DFT results

## Y2Ni4CuGe3 (P-4m2)
r2SCAN results
elastic modulus c11: 204 GPa
elastic modulus c12: 66.8 GPa
elastic modulus c13: 128 GPa
elastic modulus c33: 171 GPa
elastic modulus c44: 56.2 GPa
elastic modulus c66: 28.8 GPa

## triclinic RbSbBrF3 (P-1, No. 2)
r2SCAN results
elastic modulus c24: -0.3 GPa
elastic modulus c25: -0.9 GPa
elastic modulus c26: -0.4 GPa
elastic modulus c34: -3.1 GPa
elastic modulus c35: -2.2 GPa
elastic modulus c36: -0.7 GPa

## monoclinic Sr4Bi2O (P2_1/m, No. 11)
r2SCAN+rVV10 results
elastic modulus c44: 20.5 GPa
elastic modulus c55: 21.9 GPa
elastic modulus c66: 13.5 GPa
elastic modulus c15: -17.9 GPa
elastic modulus c25: 0.5 GPa
elastic modulus c35: 1.9 GPa

## monoclinic C19H12CoN4O4 (Cc, No. 9)
r2SCAN+rVV10 results
elastic modulus c46: 1.2 GPa